First-principles data

TiO2 (amorphous), reaction Ti-O + H2 → Ti-H + H-O of one molecule with one Ti-O bond, at one 2.22 Å bond picked as typical, with the attacked Ti bonded to 6 O, and the leaving O to 4 Ti at angles of 101°, 109° and 141° to the bond, before the molecule comes | r2SCAN+rVV10 (remark: a learned potential made the glass) | partial charge of the attacked titanium from Bader analysis: 2.27 e | Bader charge of the leaving oxygen: -1.22 e
amorphous TiSi2O6, reaction Ti-O + H2O → Ti-OH + H-O of one molecule with one Ti-O bond, at one 1.8 Å bond picked as typical, with the attacked Ti bonded to 5 O, and the leaving O to 1 Si and 1 Ti at an angle of 123° to the bond, before the molecule comes | r2SCAN+rVV10 (remark: a learned potential made the glass) | partial charge of the attacked titanium from Bader analysis: 2.31 e | Bader charge of the leaving oxygen: -1.35 e